La2PdAu3 (Pmm2)
functional: r2SCAN
ε<sub>2</sub> at 3 eV excluding the intraband (Drude) term: 9.7
ε<sub>2</sub> at 5 eV excluding the intraband (Drude) term: 7.1